DFT results

Compound	Symmetry	Functional	Density of states within about 0.2 eV of the Fermi level [states/eV per atom]	Mean Fermi velocity [10⁵ m/s]
SnAuNi2	Fm-3m	AM05	0.565	6.277